First-principles data

- TiO2 (101) (I4_1/amd) on Cu2ZnGeS4 (110), lattice match 2: r2SCAN+rVV10 work of separation 0.562 J/m², shortest distance across 1.92 Å, interface dipole -0.0164 eV
- Mo (110) on ScGe2 (010): r2SCAN+rVV10 work of separation 4.50 J/m², shortest distance across 2.53 Å, contact potential -0.533 eV
- MgS (100) on Si (100): r2SCAN+rVV10 work of separation 0.523 J/m², shortest distance across 2.32 Å, interface dipole -1.65 eV
- P63mc CdS(10-10) on R3m InSe(0001): r2SCAN+rVV10 work of separation 0.317 J/m², shortest distance across 3.05 Å, interface dipole 0.722 eV
- GaAsO4 (01-12) on GaPO4 (10-12): r2SCAN+rVV10 work of separation 1.96 J/m², shortest distance across 1.80 Å, interface dipole -1.85 eV
- tetragonal GeO2 (100) on BaWO4 (101): r2SCAN+rVV10 work of separation 0.234 J/m², shortest distance across 2.84 Å, interface dipole 0.135 eV
- P63mc Ru7B3(10-10) on P-3m1 Ta2C(01-11): r2SCAN+rVV10 work of separation 5.26 J/m², shortest distance across 2.05 Å, contact potential 0.338 eV
- I4/mmm TiAl3(001) on Cmce BaB2Se6(001): r2SCAN+rVV10 (remark: this method failed a lab check: work of separation) work of separation 1.90 J/m²